an isolated pair of neutral Ca and Se atoms, lowest electronic state found, positive if the Se end is positive
functional: scalar-relativistic r²SCAN
net electric dipole at a pair distance of 2 Å: -7.78 D
net electric dipole at a pair distance of 2.2 Å: -9.17 D

Ga1 P1, P-on-Ga antisite defect, charge +2, atom: Ga with 4 P at 2.34 to 2.44 Å, 3.9 Å from the defect
functional: PBEsol ΔSCF on r²SCAN geometries
remark: such values missed their lab check, which had only other elements
Ga 2p BE shift vs. pristine crystal: 0.62 eV